Computed values

gas-phase negative ion formation via e⁻ + InFCl → InF⁻ + Cl; r²SCAN-D4//ωB97X-D3(BJ) (remark: not checked against measurements); 0 K thermochemical threshold energy: 1.59 eV
gas-phase dissociative ionization e⁻ + HfCpF3 → HfCpF2⁺ + F + 2 e⁻; ωB97M-V//ωB97X-D3(BJ) (remark: not checked against measurements); 0 K thermochemical threshold energy: 13.44 eV
the gas-phase dissociative ionization e⁻ + TaO(NH2)3 → Ta(NH2)3 + O⁺ + 2 e⁻; ωB97M-V//ωB97X-D3(BJ) (remark: not checked against measurements); 0 K thermochemical threshold energy: 22.08 eV
dissociation of an isolated MoO(NH₂)₂ molecule into Mo(NH₂)₂ and O⁻ upon capture of a free electron; CCSD(T)//ωB97X-D3(BJ) (remark: not checked against measurements; some of this molecule's thresholds have a large triples correction; a ground state's spin is unsure); 0 K thermochemical threshold energy: 5.34 eV